Q: What does PBE+D3(BJ) give for an atomically thin sheet of S1 Se1 Sn1 (space group C2/m) (3L)?
A: The computed smallest direct gap is 1.010 eV.

Task: estimate the WC result for As2 In6 P3 Sb1 (space group P31m).
Answer: computed band gap 0.00 eV

Task: estimate the mBJ result for the neutral B vacancy in calcite-type indium borate (space group R-3c) (40-atom supercell).
Answer: net spin moment of the cell 3 μB and largest spin moment on one atom 0.914 μB

Task: estimate the MACE-MPA-0 (machine-learned potential) result for a (010)-oriented surface of Pb2ZrTiO6 (PZT 50/50) (space group Amm2) (12.0 Å slab).
Answer: surface energy 0.64 J/m2